According to WC, Li4CuSi in P4/mmm (same cell size and shape as Au4CuSi) has a mean density of states in a window of roughly ±0.2 eV centred on EF of 0.389 states/eV per atom.